Calculated properties

OH-terminated α-cristobalite SiO2(101) with 4.9 OH nm⁻² as single silanols, reaction O-AlMe(OiPr)* + N2H4 → O-Al(OiPr)(NHNH2)* + CH4 (co-reactant's ligand exchange; following O-H* + AlMe2(OiPr) → O-AlMe(OiPr)* + CH4; the grafted Al is bonded to one O and one OH of the surface), cell area 1.63 nm² / r²SCAN+rVV10 / position of the slab's highest filled level on the vacuum scale following the reaction and release of any volatile product -5.31 eV / energy of the slab's lowest unoccupied state relative to the vacuum level after reaction and removal of any gas-phase product -1.25 eV / shift in the cell's dipole toward the vacuum after the step and purge of any gaseous product, referenced to the pre-step surface 0.23 e Å
slab of Si(110) whose top-layer atoms are each capped with one H, etch step (*Si)(*SiH)2Si• + CF3I(g) → (*Si)(*SiH)2SiI + CF3(g) (the dangling bond taking I from CF3I), cell area 1.25 nm² / r²SCAN+rVV10 (remark: its k-points omit Γ, so the gap may be too wide) / pre-reaction highest occupied energy level of the slab with respect to vacuum -5.07 eV / lowest unoccupied level of the slab relative to the vacuum level before reaction -3.87 eV / highest occupied eigenvalue of the reacted slab, referenced to the vacuum level, with no gas-phase products present -5.46 eV / slab LUMO energy vs. vacuum after reaction, with any gas-phase product removed -3.39 eV
β-Si3N4(10-10) with NH2 and NH coverages of 4.5 and 4.5 nm⁻², etch step (*N)2SiF2 + HCl(g) → (*N)SiClF2 + *NH (HCl breaking the Si-N back bond; once the site has reacted with 1 HF), cell area 1.32 nm² / r²SCAN+rVV10 / pre-reaction highest occupied energy level of the slab with respect to vacuum -4.94 eV / lowest unoccupied level of the slab relative to the vacuum level before reaction -0.83 eV / Δμ_⊥ per cell (initial surface → adsorbed products, outward positive) -0.07 e Å